Calculated properties

Compound; System; Method; Remark; Most stable defect charge state with the Fermi energy at the amorphous Si₃N₄ valence-band edge [e]; Stable charge state with the Fermi level at the conduction band minimum of a-Si₃N₄ [e]
Si dangling bond (backed by three N) with added S near the interface of SiO2 on Si3N4; a-Si₃N₄ side of interface 1, d = 2.0 Å; HSE06; "one site in one model; shallow levels aren't counted; a lower structure may be missing; the passivant also bonds to other atoms"; 1; -1